PET-OMat-S (machine-learned potential) predicts that a neutral molybdenum-on-selenium antisite defect in trigonal MoSeTe in P-3m1 (24-atom supercell, +1.2% in-plane biaxial strain, (0001)-oriented in the ordered crystal's frame, pure-element reservoirs) (remark: doubtful: it includes the strain energy of another functional's geometry) has a ΔEf of 4.62 eV.
GGA-PBE gives S substituting for C in rock-salt VC in Fm-3m (1 in 16) (remark: doubtful: it includes the strain energy of another functional's geometry) a substitution energy E_sub of 0.35 eV.
r²SCAN+rVV10 predicts that a sheet of Hf3Se5Te in R3 (2 layers) has an electron band mass of 0.33 mₑ.
DFT-LDA gives a (100) surface slab of ordered GaAs0.4Sb0.6 (roughly 8 Å in thickness, corresponding to a {110} face of the cubic parent) a calculated direct gap Eg,dir of 0.705 eV.
HSE06 hybrid DFT predicts that a (001) surface slab of Rb2CaH4 (~15 Å thick, outermost H replaced by Cl) has a calculated band gap of 4.77 eV.
PBE+D3(BJ) gives niobium at the tin position in monoclinic ZrSnSe4 in P2/m (1 of 4 replaced) a lattice parameter a of 5.954 Å, a lattice parameter b of 3.793 Å, a c lattice constant of 6.561 Å, an avg. dopant–NN distance (6 neighbors) of 2.603 Å and a volumetric strain based on volume per atom of -1.825 %.
GGA-PBE predicts that silicon at the aluminum position (next to 6 Al, 2 Cu and 3 Ni) in trigonal NiCuAl3 in P3m1 (1 of 18 replaced) has a lattice parameter a of 4.105 Å, a c lattice constant of 4.899 Å, an avg. dopant–NN distance (11 neighbors) of 2.655 Å and a volumetric strain based on volume per atom of -0.665 %.
SevenNet-0+D3(BJ) (machine-learned potential) predicts that orthorhombic LaY2NbO7 in Cmcm has a bulk modulus of 135 GPa.
DFT-LDA gives neutral interstitial antimony in trigonal BiSbTe2 in P3m1 (36-atom cell, μi = μi(pure element)) (remark: doubtful: it includes the strain energy of another functional's geometry) a ΔEf of 2.19 eV.
GGA-PBEsol predicts that the (110) facet of cubic YHg in Pm-3m (film 13.0 angstroms in thickness) has a vacuum work function of 3.66 eV.
SevenNet-l3i5 (machine-learned potential) gives a neutral gallium vacancy (6-fold site) in monoclinic GaAlO3 in Cm (30-atom cell, μi = μi(pure element)) a ΔEf of 8.94 eV.
r²SCANh predicts that neutral interstitial phosphorus in rhombohedral ordered AlP0.5As0.5 in R3m (biaxial ε∥ = +1.2% in (0001) ({111} in cubic indices), 28 atoms/cell) (remark: doubtful) has a calculated widest DOS gap near the Fermi level EF of 0.817 eV.